Calculated properties

Compound & Space group & Case & Functional & Remark & Result \\
\hline
a-In-Ga-O (cation ratio In:Ga = 1:5) & - & O atom (bonded to 3 Ga at 1.84 to 2.08 Å) (the higher in coupling of 2 such), defect-free, quenched sample 8 & r²SCAN & such values missed their lab check; a learned potential made the glass & quadrupole coupling C_Q of ¹⁷O 5.09 MHz; field-gradient asymmetry η 0.31 \\
reaction H2* + Cl* → HCl* + H* on Si-terminated tetragonal WSi2(112) precovered with 8.0 Cl per nm² & - & 1.24 nm² cell & rev-vdW-DF2 & this method missed its lab check on clean surfaces' barriers; the layer has a lower arrangement that the search missed; the barrier may be too high, as the path starts above the reactants' lowest state; the surface itself rearranges; may include a further rebuilding of the surface; DFT didn't follow the whole path & energy of the transition state less that on the clean surface, both relative to the gas 1.09 eV \\
amorphous In-Ga-Zn oxide (In:Ga:Zn = 4:1:1) & - & O atom (bonded to 1 In and 2 Ga; to 2 In and 2 Ga without the defect; 3.17 Å from the defect) at interstitial H (charge -1; as H on metal; nearest metals In at 1.8 Å, Zn at 2.0 Å, In at 2.6 Å, Ga at 3.0 Å and Ga at 3.2 Å) & HSE06 on r2SCAN geometries & such values missed their lab check; a learned potential made the glass; usually not the lowest form at this charge & quadrupole coupling C_Q of ¹⁷O 4.96 MHz \\
amorphous indium gallium zinc oxide with an atomic ratio of In:Ga:Zn = 4:2:3 & - & In atom (neighbours O at 2.11, 2.13, 2.19 and 2.23 Å; nearest metal Ga at 3.12 Å; 2.22 Å from the defect) with the most spin in its sphere at an O vacancy with one H 3.1 Å away (charge 0; as H on metal; the missing O was bonded to 1 In, 1 Ga and 2 Zn; the metals nearest to the vacant site are Zn at 1.9 Å, In at 2.2 Å, In at 2.4 Å, Ga at 2.7 Å and Ga at 3.4 Å) & LAK on r2SCAN geometries & a learned potential made the glass; it may ionize in a larger cell; this form is never the stable one in HSE06 & net s spin on the atom (in its PAW sphere) 0.111 electrons; net p spin on the atom (in its PAW sphere) 0.064 electrons; net d spin on the atom (in its PAW sphere) 0.003 electrons \\
monoclinic HfO2 & P21/c & Ca on Hf's site next to N on O's site, charge +1, spin 1, on the O site with 3 Hf at a mean 2.08 Å, about C1 symmetry & r2SCAN on HSE06 geometries & such values missed their lab check; not corrected for spin contamination & zero-field splitting D (spin-spin part only) 37395 MHz; size of the zero-field splitting E (spin-spin part only) 234 MHz \\
the aqueous cleavage of the Si-O bond of Si(OSiH3)(OH)2-OSiH3 (a cluster model of SiO2) by acid hydrolysis with H3O⁺ & - & 6 further explicit waters, etchant at 1 mol/L, associative path & ωB97M-V/SMD//B3LYP-D4 & this method missed its lab check; probably too high, as the hydronium must stay beside the bond & Gibbs energy barrier at 25 °C (largest rise from the reactants or any minimum reached first) 78.6 kJ/mol; log10 of the Eyring rate per bond in s⁻¹ (25 °C, 1 mol/L of etchant) -1.0; log10 of the second-order Eyring rate constant per bond in L mol⁻¹ s⁻¹ (25 °C, dilute limit) -1.0 \\
supported Pt cluster (3 atoms) on clean TiO$_2$(110) in the rutile structure & - & lowest form found, unreacted with the surface & rev-vdW-DF2 & the same calculation in r2SCAN+rVV10 missed its lab check; depends on the slab's thickness & binding energy per atom against isolated adatoms (positive if bound) 1.28 eV; energy to detach one atom as an isolated adatom 2.54 eV; energy per atom relative to the bulk metal 2.09 eV \\
amorphous indium gallium zinc oxide with an atomic ratio of In:Ga:Zn = 1:2:1 & - & Zn atom (bonded to 4 O; 3.48 Å from the defect) at interstitial H (charge -1; as H on metal; nearest metals Zn at 1.6 Å, Zn at 1.8 Å, Zn at 2.9 Å, In at 3.3 Å and Ga at 3.5 Å) & LAK on r2SCAN geometries & such values missed their lab check; a learned potential made the glass; usually not the lowest form at this charge; includes a lasting rearrangement of the glass & quadrupole coupling C_Q of ⁶⁷Zn 21.8 MHz \\
shorted capacitor of tetragonal (P4mm) PbTiO3 (001) between Ru(0001) electrodes & - & 11 cation planes thick, ending in TiO2, hcp Ru strained to fit the film, abrupt single-domain model, planes counted from the interface that the polarization points away from & r2SCAN+rVV10 & not checked against measurements & mean cation Bader charge in cation plane 1 2.17 e; mean cation Bader charge in cation plane 2 1.41 e; mean cation Bader charge in cation plane 3 2.28 e; mean cation Bader charge in cation plane 4 1.43 e; mean cation Bader charge in cation plane 5 2.28 e; mean cation Bader charge in cation plane 6 1.43 e \\
3C-gallium phosphide & - & substitutional chromium on the gallium site (CrGa), in its lowest form at each charge & r²SCAN & not checked against measurements & relaxation volume (charge 0) 0.0 Å³; slope of the formation energy with tensile biaxial strain in the (001) plane (charge 0, minimum over orientations) -36 meV/%; slope of the formation energy with tensile biaxial strain in the (001) plane (charge 0, maximum over orientations) 18 meV/%; slope of the formation energy with tensile strain under uniaxial stress along [110] (charge 0, minimum over orientations) -53 meV/%; slope of the formation energy with tensile strain under uniaxial stress along [110] (charge 0, maximum over orientations) 17 meV/% \\
pristine Co(0001) & - & surface Co atom (bonded to 9 Co, and to Al of the adsorbate; level with the adsorbate-free surface's top heavy atom) beside intact adsorbed AlMe2Cl, coverage 1.19 per nm² & r2SCAN on r2SCAN+rVV10 geometries & partly dissociated, with a bond stretched by over 18%; at best metastable, as a reacted form is lower & Bader charge of Co (ground state) -0.28 e; Bader charge of Co (with the core hole, counting its charge) -0.30 e; local spin moment of Co (ground state) 1.73 μB; local spin moment of Co (with the core hole) 0.43 μB \\
copper dialuminide & I4/mcm, tetragonal & C16 structure, in shear on (110) along [001], other stresses relaxed & r²SCAN & - & strain normal to the plane (at 21% shear strain) 3.8 %; strain normal to the plane (at 22.8% shear strain) 4.3 % \\
polar orthorhombic (Pca21) HfO2 with Sr on 6.25% of the cation sites and Ta on 12.5% of the cation sites & - & stress-free, one quasi-random Hf26Ta4Sr2O64 cell, uniform polarization reversal with the polar and spacer layers swapping roles & HSE06 on r2SCAN+rVV10 geometries & not checked against measurements; may be too low, as this method's own top may lie elsewhere & switching barrier 11.9 meV per formula unit \\
Si2N2O & - & recoiling N atom, sinoite structure, axes c < b < a, bonded to 3 Si, 200-atom cell at 0 K, kicked along [0.71 -0.33 1], 32° from pointing at a bonded neighbour, on a line that passes 0.9 Å from the Si atom 1.4 Å ahead, one trajectory after a recoil of 29.7 eV & r2SCAN molecular dynamics & - & distance of the struck atom from its site (at 26.31 fs) 3.08 Å; distance of the struck atom from its site (at 38.43 fs) 4.14 Å; distance of the struck atom from its site (at 57.6 fs) 5.15 Å; distance of the struck atom from its site (at 87.22 fs) 5.98 Å; distance of the struck atom from its site (at 132.2 fs) 5.83 Å; distance of the struck atom from its site (at 196.45 fs) 5.34 Å \\
solid-phase Os(CO)4Cl2 & - & C2/c molecular crystal with 2 formula units in the primitive unit cell & rev-vdW-DF2 & this method missed its lab check on differences between like compounds; this functional's sublimation energies depend on the pseudopotentials & static sublimation energy (no vibrations) 91.0 kJ/mol; sublimation enthalpy at 298 K 85.8 kJ/mol; energy to separate the crystal into unrelaxed molecules 99.4 kJ/mol; energy change of a free molecule on relaxing from its shape in the crystal -8.4 kJ/mol \\
α-cristobalite SiO2(101) with 4.9 single silanols per nm² & - & band of the Al-C stretch of CH3 bonded to Al (mixed with the antisymmetric Al-O stretch of O bonded to two Al and C; one mode per cell) at the reacting site after the step O-SiMe3* + [AlMe2(OiPr)]2 → O-Al2Me3(OiPr)2* + SiMe4 (earlier: SiMe3(NMe2) binds at O-H and loses NMe2 as HNMe2), 1.6 nm² cell & rev-vdW-DF2 & the product may have lower forms & mean length of the stretching bonds 1.960 Å \\
4H-silicon carbide & - & substitutional mercury on the silicon site (HgSi), 4H polytype, charge 0, spin 1, on the hexagonal site of Si, about Cs symmetry, nucleus: Si with 4 C at 1.85 to 1.89 Å, 1.85 Å from the atom with the most spin, mean of 4 alike & DD-PBE0 on HSE06 geometries & - & net spin on the atom (in its Voronoi cell) 0.006 electrons \\
substitutional Pd on the Ti site in amorphous TiB$_2$ & - & mean over sites & RPBE on r2SCAN geometries & not checked against measurements; a learned potential made the glass; some hops end in hardly any well; some hops differ from the host atom's; sites were chosen for an easy hop of the host's atom & activation energy of the vacancy hop relative to Ti's own (barrier difference less binding) -0.99 eV \\
gaseous SbCl3(OMe2)⁻ & - & doublet, in loosely held pieces, anion of: trichloro(dimethyl ether)antimony & ωB97X-D3(BJ) & - & shortest Sb-Cl distance 2.370 Å; Sb-O distance 4.620 Å \\
clean (100) facet of the cubic polymorph of TaN (distorted structure) & - & Pt atom (bonded to 4 C, and to Ta of the surface) of intact adsorbed Pt(MeCp)Me3, coverage 0.65 per nm² & r2SCAN ΔSCF on r2SCAN+rVV10 geometries & its lab check passed, but had no case like this; the thin slab distorts; the surface is metastable, as it has a lower form; partly dissociated, with a bond stretched by over 18%; the slab is probably too thin, so it may be 0.4 eV off; its calibration, in a metal, may not carry over; less sure for a transition metal in a compound & core-level Pt 4f7/2 binding energy (from the Fermi level, calibrated to one measured line) 73.12 eV \\
gaseous HfCl & - & name: hafnium monochloride & binary-encounter-Bethe (BEB) theory on Hartree-Fock orbitals with an ωB97M-V threshold & not checked against measurements; its ionization threshold is unsure & electron-impact ionization rate coefficient (Maxwellian electrons, kT = 2 eV) 1.5e-15 m³/s; electron-impact ionization rate coefficient (Maxwellian electrons, kT = 3 eV) 7.2e-15 m³/s; electron-impact ionization rate coefficient (Maxwellian electrons, kT = 5 eV) 2.9e-14 m³/s \\
amorphous In-Ga-Zn oxide (In:Ga:Zn = 1:3:2) & - & H atom (of a hydroxyl; nearest O at 0.971 and 2.06 Å; its O has Ga at 1.88 Å (which has 5 O), Zn at 2.10 Å (5 O)) at an O vacancy holding two H (charge +2; as one H on metal and a hydroxyl; the missing O was bonded to 1 Ga and 3 Zn; nearest metals Zn at 1.8 Å, Zn at 1.9 Å, Ga at 2.2 Å, Zn at 2.9 Å and Ga at 3.3 Å) & r²SCAN & such values missed their lab check, which had only other elements; a learned potential made the glass & quadrupole coupling C_Q of ²H 0.277 MHz; field-gradient asymmetry η 0.07 \\
monoclinic ZrO2 & P21/c & vanadium (V, which isn't a vacancy) on Zr's site, net spin 2 μB at charge -1 and 3 μB at charge -2 & HSE & the host also self-traps holes; such energies were too low in their lab check & vertical emission energy if radiative (hole capture at charge -2) 3.43 eV \\
hafnon (hafnium silicate) & - & nitrogen–titanium complex (NO–TiHf), charge +1, atom: N with 1 O at 1.51 Å, 1 Si at 1.77 Å, 1 Ti at 2.16 Å and 1 Hf at 2.30 Å, part of the defect & r2SCAN ΔSCF & such values missed their lab check & core-level N 1s binding-energy shift (relative to N on O's site at charge -1) 4.55 eV; initial-state part of the N 1s shift (relative to N on O's site at charge -1) 4.55 eV; final-state (screening) part of the N 1s shift (relative to N on O's site at charge -1) 0.00 eV \\